| Compound | System | Method | Remark | log10(s<sub>r</sub>) at 300 °C, with s<sub>r</sub> the reactive sticking coefficient without blocking by the layer |
|---|---|---|---|---|
| reaction Mo(PhEt)2* → Mo(cyclo[C(CHCH3)CHCHCHCHCH])(PhEt)* + H* on Mo(110) precovered with 9.1 NH per nm² | 1.75 nm² cell, PhEt: ethylbenzene | harmonic transition-state theory on optB88-vdW//rev-vdW-DF2 | the same calculation in rev-vdW-DF2 missed its lab check on clean surfaces' barriers; the layer rearranges into a higher form than its reference, and a lower one may exist; any barrier to entering the layer is left out; may be too fast, as any rise to the separated fragments isn't counted | -2.1 |